Computed values

Within r2SCAN+rVV10, Tm5S7 [C2/m, monoclinic] is found to have an E_f of -2.40 eV/atom. AlBe2LiS4 [P21/c, monoclinic] was studied in r2SCAN meta-GGA, where its E_f equals -1.29 eV/atom. Zn2Cu4Sr [Pnma, orthorhombic] was studied in r2SCAN meta-GGA, where its E_f equals -0.08 eV/atom. Sr2HfO4 [Pbca] was studied in r2SCAN meta-GGA, where its E_f equals -3.45 eV/atom. Within r2SCAN meta-GGA, SnLaPb2NaSe5 [Cm, monoclinic] is found to have an E_f of -1.16 eV/atom. Within r2SCAN+rVV10, Ga2Er15Si14 [Immm, orthorhombic] is found to have an E_f of -0.90 eV/atom. Within r2SCAN meta-GGA, BaHg5 [P6/mmm] is found to have an E_f of -0.31 eV/atom. Within r2SCAN meta-GGA, NiPd3 [I4/mmm] is found to have an E_f of 0.02 eV/atom. Co3YO6 [P21/c, monoclinic] was studied in r2SCAN meta-GGA, where its E_f equals -1.96 eV/atom. Within DFT (PBEsol), Cs3B7O12 [R3m, rhombohedral] is found to have an E_f of -2.27 eV/atom. Within r2SCAN+rVV10, SnCs5As2P [P21/c, monoclinic] is found to have an E_f of -0.57 eV/atom. NbTeI [R3m, rhombohedral] was studied in r2SCAN+rVV10, where its E_f equals -0.61 eV/atom. GaRbSi7P2 [Pm, monoclinic] was studied in HSE06 hybrid DFT, where its E_f equals -0.18 eV/atom. Nb8NiPTe8 [C2/m, monoclinic] was studied in r2SCAN+rVV10, where its E_f equals -0.29 eV/atom. Within DFT (PBEsol), CoFeThSi2 [I-4m2, tetragonal] is found to have an E_f of -0.82 eV/atom. OF6C [Cmm2, orthorhombic] was studied in HSE06+D3, where its E_f equals -1.24 eV/atom. Y3NaSe4 [R-3m, rhombohedral] was studied in r2SCAN meta-GGA, where its E_f equals -2.00 eV/atom. Be2Si2C3 [R3m, rhombohedral] was studied in HSE06 hybrid DFT, where its E_f equals -0.15 eV/atom. Within r2SCAN+rVV10, GaTaOs2 [Fm-3m, cubic] is found to have an E_f of -0.39 eV/atom. Cu2MgO4 [P2/c] was studied in r2SCAN+U, where its E_f equals -1.20 eV/atom. Within r2SCAN meta-GGA, GaCu3Mg2 [R-3m, rhombohedral] is found to have an E_f of -0.23 eV/atom. Within r2SCAN meta-GGA, Ta6HfO12 [Imm2, orthorhombic] is found to have an E_f of -2.85 eV/atom. Within r2SCAN meta-GGA, ZrHf2ScN4 [P4/mmm, tetragonal] is found to have an E_f of -2.03 eV/atom. Lu3S4 [Cmmm, orthorhombic] was studied in r2SCAN meta-GGA, where its E_f equals -2.28 eV/atom. Within HSE06 hybrid DFT, Ga4CuAs3Se2 [I-4m2, tetragonal] is found to have an E_f of -0.52 eV/atom. Within r2SCAN meta-GGA, Ca2Mg(CO3)3 [Cc] is found to have an E_f of -2.34 eV/atom. W8Se9S16 [P-3, trigonal] was studied in r2SCAN+rVV10, where its E_f equals -0.61 eV/atom. Ti4LiN4 [I4/m, tetragonal] was studied in r2SCAN meta-GGA, where its E_f equals -1.67 eV/atom. In2NiO4 [P4122, tetragonal] was studied in r2SCAN+U, where its E_f equals -1.70 eV/atom. Be7O6S [R3, rhombohedral] was studied in r2SCAN meta-GGA, where its E_f equals -2.56 eV/atom. VNb2O4 [Pnnm, orthorhombic] was studied in r2SCAN+U, where its E_f equals -2.55 eV/atom. Co4Mn [R-3m, rhombohedral] was studied in r2SCAN meta-GGA, where its E_f equals -0.08 eV/atom.